PbNiCo2O4 (P2/m) | DFT (PBEsol) | average Ni-site bond length (2 nearest neighbors) 1.999 Å